First-principles data

The etch step (*N)SiF3 + HF(g) + H2O(g) → *NH + H2O(g) + SiF4(g) (HF breaking the last Si-N back bond, with H2O as the proton's relay; once the site has reacted with 2 HF; the site also has a dative bond to *NH2) on amorphous Si3N4 with 4.3 NH2 and 4.3 NH per nm² (at the Si that starts bonded to F at 1.61, F at 1.61, F at 1.63, N at 1.72 and N at 2.15 Å, whose 1.72 Å bond breaks, 1.16 nm² cell) was studied in HSE06-D3(BJ)//r2SCAN+rVV10 with a ωB97M-V cluster correction (remark: not checked against measurements; its edge-sharing tetrahedra may be unusually reactive; one patch of a glass that a learned potential made; one site of one small amorphous model; the surface is metastable, as it has a lower form), where its ΣE(isolated products) − ΣE(isolated reactants) equals -0.39 eV, its E(adsorbed products) − E(separated reactants) equals -1.74 eV and its desorption energy E_des of both gas-phase products equals 1.35 eV.
the reaction MoO2(NH2)Cl* → MoO2(NH2)* + Cl* on Mo/N-terminated β-Mo2N(001) was studied in optB88-vdW//rev-vdW-DF2 (remark: this method puts whole depositions too far uphill), where its energy change of the surface reaction, each species adsorbed on its own equals 0.44 eV.
the reaction HCO* → CO* + H* on Pt(111) was studied in r2SCAN+rVV10//rev-vdW-DF2 (remark: not checked against measurements), where its energy change of the surface reaction, each species adsorbed on its own equals -1.18 eV.
The reaction O-H* + Hf(OiPr)4 → O-Hf(OiPr)3* + iPrOH (Hf(OiPr)4 = tetraisopropoxohafnium) at a full inhibitor layer of bis(dimethylamino)dimethylsilane (bound by SiMe2(NMe2)2 + H* → SiC4H12N* + C2H7N; 2.1 per nm²), less one molecule per cell, on a-SiO2 with a surface OH coverage of 4.1 per nm² (lateral cell area: 1.45 nm²) was studied in r2SCAN+rVV10 (remark: not checked against measurements; one patch of a glass that a learned potential made; the reference layer relaxed to a lower form; the separated products may be too high; the slab has a lower form), where its ΔE_r for non-interacting reactants going to non-interacting products equals -0.81 eV.
the Langmuir–Hinshelwood step Al(CH3)3* + MoO2Br2* → Al(CH3)3Br* + MoO2Br* on Mo(110) was studied in optB88-vdW//rev-vdW-DF2 (remark: this method puts whole depositions too far uphill; an adsorbate has partly split; a pose with a barely broken bond is lower), where its energy change of the surface reaction, each species adsorbed on its own equals 0.85 eV.
Within rev-vdW-DF2//r2SCAN+rVV10, the reaction O-H* + HfCl4 → O-HfCl3* + HCl at a full inhibitor layer of acetylacetone (enol) (bound by Hacac + OH* → C5H7O2* + H2O; 3.0 per nm²), less one molecule per cell, on hydroxylated m-ZrO2(-111) surface (4.5 bridging OH/nm²) (lateral cell area: 1.33 nm²) (remark: not checked against measurements; the reference layer relaxed to a lower form) is found to have a ΔE_r for non-interacting reactants going to non-interacting products of -0.88 eV.
the reaction SiCl4* → SiCl3* + Cl* on Cu(111) was studied in RPBE//rev-vdW-DF2 (remark: not checked against measurements), where its energy change of the surface reaction, each species adsorbed on its own equals -0.15 eV.
H2O(ads) → OH(ads) + H(ads) on MoSi2(112) (tetragonal, Si termination, O precoverage 12.1 nm⁻²) (simulation cell of 1.24 nm² in the surface plane) was studied in r2SCAN+rVV10//rev-vdW-DF2 (remark: not checked against measurements; the surface itself rearranges; the layer rearranges into a higher form than its reference, and a lower one may exist; the layer has a lower arrangement that the search missed; may include a further rebuilding of the surface), where its energy change of the surface reaction, each species adsorbed on its own equals -1.21 eV.